DFT results

## TiZrHf2O8 (space group No. 12), biaxially strained by +1% in the (001) plane
DFT-r2SCAN results
remark: doubtful
electron band mass: 1.21 m₀

## Al3Rh4Sc (space group No. 47)
DFT-r2SCAN results
formation energy per atom: -1.14 eV/atom

## ZrSn2SSe5 (space group No. 156)
r2SCAN+rVV10 results
formation energy per atom: -0.87 eV/atom

## PuAl (space group P4/mmm)
PBEsol+D3(BJ)-ATM results
cell volume per atom: 17.8 Å3/atom